* bare Mo(110) versus amorphous Si3N4 with 4.3 NH2 and 4.3 NH per nm², initial uptake of MoCl5 after the inhibitor tris(dimethylamino)(methyl)silane (100 Pa; a full layer wherever it stays), precursor at 10 Pa: transition-state theory on r2SCAN+rVV10 (no better than guessing on published processes) (remark: this method missed its lab check on sticking probabilities; first steps on ideal surfaces, not a film's selectivity; one patch of a glass that a learned potential made; the slab has a lower form; this approach missed its lab check on selectivity; uptake on Mo(110) may be too high; uptake on Si3N4 may be too high) log10 of the uptake rate ratio of Mo(110) to Si₃N₄ at 250 °C 0.0, log10 of the uptake rate ratio of Mo(110) to Si₃N₄ at 400 °C 0.1